Simulation summary

crystal; symmetry; theory; calculated band gap [eV]
orthorhombic barium cadmium arsenide Ba₂CdAs₂; Ibam, no. 72; HSE06; 1.3
hexagonal barium zinc silicide BaZnSi; P6₃/mmc, no. 194; r²SCAN; 0.0
orthorhombic WIr₂ intermetallic; Cmcm, no. 63; r²SCAN; 0.0
orthorhombic IrTeSe; Pnma, no. 62; r²SCAN; 0.0
beta-hafnium nitride iodide; -; rev-vdW-DF2; 0.9
CaLaSi2; Pmmn; r²SCAN; 0.0
cubic MoSCl; F4̄3m, no. 216; HSE06+D3; 1.9
LiTaN2; I41/amd; HSE06; 0.9
rhombohedral sodium zirconium bromide Na₂ZrBr₆; R3̄, no. 148; HSE06; 3.8
InCl; P63/mmc; HSE06; 3.0
rhombohedral rubidium lanthanum selenide RbLaSe₂; R3̄m, no. 166; HSE06; 3.0
monoclinic ordered AgTe₀.₅S₁.₅; Cc, no. 9; r²SCAN; 1.6